{"formula": "Al3 Nb1", "sg": "I4/mmm", "case": "substitutional Ru impurity at the Nb site, D0_22 structure", "xc": "DFT-r2SCAN", "relaxation volume V_rel calculated with a supercell of 256 lattice sites [Å3]": -5.7, "separation between the defect atom and its nearest Al neighbour [Å]": 2.60, "Ru defect-atom offset from the site center, Δr [Å]": 0.10, "net atomic charge of the Ru defect atom from Bader analysis [e]": -2.56}
{"formula": "4H-SiC", "case": "substitutional Cl impurity at the C site neighboring a F interstitial, lowest-energy configuration for each charge state", "xc": "DD-r2SCAN", "remark": "not checked against measurements", "relaxation volume in charge state 0 [Å3]": 19.9, "biaxial strain coefficient of the formation energy, (001) plane, tensile strain positive, charge state q = 0 [meV/%]": -526, "lowest slope of formation energy vs. tensile strain among defect orientations, uniaxial stress along [100], charge 0 [meV/%]": -247, "strain sensitivity of the defect formation energy under [100] uniaxial tensile stress, signed maximum over orientations (q = 0) [meV/%]": -171}
{"formula": "cubic Y2O3", "sg": "Ia-3", "case": "Al on Y's site next to a vacancy of Y, in the lowest form on its migration path", "xc": "DFT-HSE06", "remark": "a rival form or path lies close; not checked against measurements", "relaxation volume in charge state -3 with the Fermi level at the valence band maximum [Å3]": 5.3, "relaxation volume ΔV_rel of the -3 charge state, Fermi energy at the conduction band edge [Å3]": -8.6}
{"formula": "Al2 Pt1", "sg": "Fm-3m", "case": "Cl interstitial, alternative low-energy site, Cl coordinated by 2 Al and 2 Pt, 1.57 Å from the nearest ideal Al position, with host Al displaced off-lattice", "xc": "DFT-r2SCAN", "remark": "rough, from a coarse k-mesh", "trace of the relaxation volume tensor [Å3]": 24.2}